Calculations on hexagonal CeRu₃B₂ (P6/mmm, no. 191) with DFT-r2SCAN yield an interband ε2 at 3 eV of 18 and an interband ε2 at 5 eV of 8.6.
Calculations on NbVCo (Imma) with DFT-r2SCAN yield a single-crystal elastic constant C44 of 99.7 GPa, a single-crystal elastic constant C55 of 89.7 GPa and a single-crystal elastic constant C66 of 64.9 GPa.
Calculations on hexagonal Y₃Mg₄ (P6₃/m, no. 176) with DFT-r2SCAN yield an average Bader charge of Mg of -0.36 e.
Calculations on monoclinic Na₂RuBr₆ (P2₁/c, no. 14) with r2SCAN+rVV10 yield a Weiss constant θ of 7.3 K.
Calculations on orthorhombic Fe₃RhPt₄ (Pmma, no. 51) with DFT-r2SCAN yield a ΔEf of -0.3 eV atom⁻¹.
Calculations on cubic ZnCo₂S₄ (Fd-3m, no. 227) with DFT-r2SCAN yield an average Bader charge of Zn of 0.93 e, an average Bader charge of Co of 0.83 e and an average Bader charge of S of -0.65 e.
With r2SCAN+rVV10, we obtain for triclinic CdP₁₅ (P-1, no. 2) a DOS at the Fermi level of 0.28 per eV per atom.
With r2SCAN+rVV10, we obtain for monoclinic Pd₂Bi₅ (C2/c, no. 15) a resistivity × MFP, worst axis of 22.7 ×10⁻¹⁶ Ω m².
With DFT-r2SCAN, we obtain for BaOs₄Sb₁₂ skutterudite an average Bader charge of Ba of 1.28 e, an average Bader charge of Os of -0.69 e and an average Bader charge of Sb of 0.12 e.
With DFT-r2SCAN, we obtain for orthorhombic V₅NiRh₆ (Immm, no. 71) a ΔEf of -0.4 eV atom⁻¹.
With r2SCAN+U, we obtain for tetragonal AlNbVO₆ (P4₂nm, no. 102) a hole eff. mass (ab plane) of 6.8 m0 and a hole mass parallel to the c-axis of 5.5 m0.
With DFT-r2SCAN, we obtain for tetragonal La₂Pt₃AgAl₄ (P-4m2, no. 115) a PDOS(EF) of lanthanum 5d orbitals per eV per atom of La of 1.05, a PDOS(EF) of lanthanum 4f orbitals per eV per atom of La of 0.099, a PDOS(EF) of platinum 5d orbitals per eV per atom of Pt of 0.29, a PDOS(EF) of silver 4d orbitals per eV per atom of Ag of 0.088 and a PDOS(EF) of aluminum 3p orbitals per eV per atom of Al of 0.68.
With DFT-r2SCAN, we obtain for trigonal DyCu₂InO₄ (P-3m1, no. 164) a ΔEf of -2.0 eV atom⁻¹.
Calculations on V3Al2N (P4132) with DFT-r2SCAN yield a reflectance (λ = 450 nm) of 50 %, a reflectance (λ = 550 nm) of 49 %, a reflectance (λ = 633 nm) of 48 % and a reflectance (λ = 650 nm) of 49 %.
With DFT-r2SCAN, we obtain for MgV4S8 (F-43m) an atomic volume of 18 Å³ per atom.
Calculations on orthorhombic Y₂Ni₂Al (Immm, no. 71) with DFT-r2SCAN yield an unscreened plasma frequency of 3.85 eV, a Fermi velocity vF (rms) of 4.34 ×10⁵ m/s, a ρλ of 15.3 ×10⁻¹⁶ Ω m², a minimum plasma frequency of 2.69 eV, a largest principal value of ωp of 4.87 eV and a ρλ product along the best axis of 11.0 ×10⁻¹⁶ Ω m².
With DFT-r2SCAN, we obtain for monoclinic LiSrInO₃ (P2₁/m, no. 11) a conduction-band effective mass of 0.38 m0.
With DFT-r2SCAN, we obtain for TiPtSi (F-43m) a B/G of 2.32, a speed of sound (longitudinal) of 5.64 km s⁻¹, a shear-wave speed cs of 2.95 km s⁻¹, an average speed of sound of 3.30 km s⁻¹, a Debye characteristic temperature of 383 K and a minimum lattice thermal conductivity of 0.98 W/(m K).
Calculations on hexagonal Mg₂Ni₃O₈ (P6₃mc, no. 186) with r2SCAN+U yield an electron DOS mass mde of 3.4 m0, an effective density of states in the conduction band at 300 K of 1.6e+20 per cm³, a ΔE to next CB of 0.02 eV, an effective mass of a hole (m*h) of 3.7 m0, a hole density-of-states effective mass of 5.6 m0 and an effective density of states in the valence band at 300 K of 3.3e+20 per cm³.
With DFT-r2SCAN, we obtain for hexagonal Ca₂PtIn₃ (P6₃/mmc, no. 194) a PDOS(EF) of calcium 3d orbitals per eV per atom of Ca of 0.24, a PDOS(EF) of platinum 5d orbitals per eV per atom of Pt of 0.18, a PDOS(EF) of indium 5s orbitals per eV per atom of In of 0.041 and a PDOS(EF) of indium 5p orbitals per eV per atom of In of 0.30.
Calculations on monoclinic Ti₂Ta₄Ge₃C₃ (C2/c, no. 15) with DFT-r2SCAN yield a ΔEf of -0.7 eV atom⁻¹.
Calculations on Ag6Au5Bi (Cmmm) with DFT-r2SCAN yield a nearest-neighbour spacing d(Au–Au) of 2.82 angstrom, an Ag–Au nearest-neighbor distance of 2.87 angstrom, a nearest-neighbour spacing d(Ag–Ag) of 2.88 angstrom and an Au–Bi nearest-neighbor distance of 3.00 angstrom.
Calculations on hexagonal Nb₄GaSiC₂ (P-6m2, no. 187) with DFT-r2SCAN yield an atomic volume of 14 Å³ per atom.
Calculations on ThTa2O7 (C2/m) with DFT-r2SCAN yield a band gap pressure coefficient of 10.0 meV/GPa, a theoretical bandgap volume deformation potential αV of -1.83 eV, a theoretical hydrostatic deformation potential of the lowest direct gap (dE/d ln V) of -1.85 eV and a bulk modulus of 182 GPa.
With DFT-r2SCAN, we obtain for monoclinic CaCr₂Se₄ (P2/m, no. 10) a rigidity modulus of 35.5 GPa, a tensile modulus of 87.7 GPa, a Poisson's ratio of 0.24, a volumetric mass density of 4.77 g/cc, a bulk modulus of 54.1 GPa and a universal elastic anisotropy index of 0.74.
Calculations on rhombohedral K₇PbBi₂B₁₅O₃₀ (R32, no. 155) with DFT-r2SCAN yield an in-plane (ab) electron effective mass of 2.9 m0 and an electron effective mass me* along the c direction of 3.9 m0.
With DFT-r2SCAN, we obtain for Sr2Sb2O7 (Imma) a B/G of 1.68, a speed of sound (longitudinal) of 6.75 km s⁻¹, a shear-wave speed cs of 3.89 km s⁻¹, an average speed of sound of 4.32 km s⁻¹, a Debye characteristic temperature of 538 K and a minimum lattice thermal conductivity of 1.4 W/(m K).
Calculations on monoclinic C₅H₈O₄ (C2/c, no. 15) with DFT-HSE06 yield a theoretical VBM–CBM gap of 6.8 eV.
Calculations on tetragonal Ni₁₂ZnGe₃ (P4/mmm, no. 123) with DFT-r2SCAN yield a Bader volume averaged over Ni sites of 10.8 Å³, a Bader volume averaged over Zn sites of 10.4 Å³ and a Bader volume averaged over Ge sites of 12.3 Å³.
Calculations on tetragonal Ca₂YAl (P4mm, no. 99) with DFT-r2SCAN yield an unscreened plasma frequency of 2.65 eV, a Fermi velocity vF (rms) of 3.70 ×10⁵ m/s, a ρλ of 28.5 ×10⁻¹⁶ Ω m², a minimum plasma frequency of 2.44 eV, a largest principal value of ωp of 3.01 eV and a ρλ product along the best axis of 22.1 ×10⁻¹⁶ Ω m².
With DFT-r2SCAN, we obtain for tetragonal SrMg₂ZnGe (I4mm, no. 107) an unscreened Drude plasma energy of 4.15 eV, a smallest principal value of unscreened ħω_p of 3.71 eV, a lowest plasmon energy of 12.12 eV, a Q_LSP (−ε′/ε″) at 633 nm of 0.08, a solar absorptance of an opaque sample of 46 % and a luminous transmittance T_lum for a 10 nm thin film of 23 %.
Calculations on orthorhombic Ce₂AuP₃ (Pnma, no. 62) with DFT-HSE06 yield a theoretical VBM–CBM gap of 0.0 eV.